Computed values

PBE predicts that TiSn₃S₈ (titanium tin sulfide) (R-3m, #166) has a harmonic average of the effective mass of holes over crystal directions of 1.000 m_0.

r2SCAN gives Ga2Al2GeO8 (C2/m) (on the lattice of Ga2Al2SiO8) (remark: without LO-TO splitting) a highest-frequency Γ mode without LO–TO splitting of 935 cm⁻¹.

MACE-MPA-0 (machine-learned potential) gives Ag₃Fe intermetallic (Fm-3m, #225) (remark: without LO-TO splitting) a highest-frequency Γ mode without LO–TO splitting of 160 cm⁻¹.

PBEsol predicts that Nb₃RuN₄ (niobium ruthenium nitride) (P3m1, #156) (+0.75% biaxial strain in the (0001) plane) has a unit-cell edge length a of 3.128 angstrom, a length of lattice vector c of 9.967 angstrom, a mass per unit volume of 8.566 g cm⁻³, a mean nearest-neighbour distance of 2.136 angstrom, a minimum first-shell coordination distance d_min of Nb of 2.143 angstrom and a d_max from Nb to its first coordination shell of 2.317 angstrom.